Computed values

[HSEsol] Po2Bi2S (R-3m), sheet, 1L: computed band gap = 1.0 eV
[DFT-HSE06] ScVO3 (Pnma), (001) surface, 7.5 Å film: computed band gap = 2.4 eV
[DFT-HSE06] La2Rh2Pd (P4/mbm): computed band gap = 0.0 eV
[r2SCAN+D3(BJ)+SOC] MgZnSe2 (Pmc21): computed band gap = 2.4 eV
[HISS] RhSn4 (I41/acd): computed band gap = 0.0 eV
[DFT-r2SCAN] SiN2 (Pa-3), (001) surface, 6.7 Å film: computed band gap = 3.7 eV
[DFT-HSE06] Ti3PdAl2 (Cmmm), (100) facet, 5.7 Å thick: computed band gap = 0.0 eV
[DFT-HSE06] CaLaCuTe3 (P21/m), (010) surface, 4.3 Å film: computed band gap = 2.6 eV
[DFT-HSE06] fcc Co, (111) facet, 8.0 Å thick: computed band gap = 0.0 eV; vs experiment: bulk Co (A1, Fm-3m): band gap 0 eV (metallic, no gap)
[DFT-HSE06] NaAuC2 (P4/mmm), (110) facet, 7.9 Å thick: computed band gap = 2.5 eV
[vdW-DF-cx] Ba2PN3 (Cmcm), (110) facet, 10.9 Å thick: computed band gap = 0.7 eV
[HISS] ZrPt6Zn5 (Cmmm), (010) facet, 12.0 Å thick: computed band gap = 0.0 eV
[r2SCAN+rVV10] Fe5Rh (C2/m), (100) surface, 12.9 Å film: computed band gap = 0.0 eV
[DFT-HSE06] Ti4IrCu, (110) film, around 8 Å in thickness: computed band gap = 0.0 eV
[HSE12s] CsGeBiBr6 (P312), (11-20) facet, 3.6 Å thick: computed band gap = 3.2 eV
[SOGGA] Sc3Pt2Sn3 (P-62m), (10-10) facet, 12.8 Å thick: computed band gap = 0.0 eV